Computed values

| Crystal | Symmetry | Case | Theory | Remark | Result |
|---|---|---|---|---|---|
| CaYCdAg | F-43m | - | HSE06 hybrid DFT | - | ΔHf -0.31 eV/atom |
| tetragonal AlZr2Sn | I4/mmm | - | DFT (PBEsol) | - | density of states within about 0.2 eV of the Fermi energy 0.581 states/eV per atom; Fermi-surface average of vF 5.680 10⁵ m/s; arithmetic mean of the Voigt and Reuss shear moduli 29.46 GPa; Hill-averaged Young's modulus 81.16 GPa; elastic stiffness constant C11 121.5 GPa; elastic stiffness constant C12 120.5 GPa |
| Sc2IrAg | P4/mmm | - | r2SCAN meta-GGA | - | density of states within about 0.2 eV of the Fermi energy 0.571 states/eV per atom; Fermi-surface average of vF 5.207 10⁵ m/s |
| tetragonal MgAgP | P4/nmm | - | PET-MAD-S 1.6 (machine-learned potential) | - | arithmetic mean of the Voigt and Reuss shear moduli 35.25 GPa; Hill-averaged Young's modulus 92.71 GPa; elastic stiffness constant C11 135.8 GPa; elastic stiffness constant C12 46.17 GPa; elastic stiffness constant C13 65.08 GPa; elastic stiffness constant C33 128.2 GPa |
| chalcopyrite zinc tin phosphide | - | under uniaxial strain of -3% in the [110] direction | DFT (PBEsol) | - | E_strain 7.126 meV/atom; applied uniaxial stress (σ > 0 for tension) -3.450 GPa |
| hexagonal Nb3C2P | P63/mmc | - | DFT (PBEsol) | - | min. optical phonon freq. at Γ (imag. as negative) 93.27 1/cm; phonon contribution to the basal-plane electrical resistivity at 300 K 74.74 μΩ·cm; ρph(300 K) along c 42.42 μΩ·cm; electron-phonon coupling strength λ 0.995; average distance an electron travels between collisions at 300 K 2.220 nm |
| rhombohedral Mg2ScAl3O8 | R-3m | - | PET-MAD-S 1.6 (machine-learned potential) | - | arithmetic mean of the Voigt and Reuss shear moduli 96.81 GPa; Hill-averaged Young's modulus 245.8 GPa; maximum zone-centre vibrational frequency of the computational cell 729.6 1/cm; alloy formation enthalpy from the Fd-3m parent compounds MgAl2O4 and MgSc2O4 36.39 meV/atom; VRH Poisson's ratio 0.270; longitudinal wave velocity of the polycrystalline aggregate 9.267 km s⁻¹ |
| hexagonal niobium monosulfide | P63/mmc | initially wurtzite | RPA@r²SCAN | doubtful: it includes the strain energy of another functional's geometry | ΔHf -0.57 eV/atom |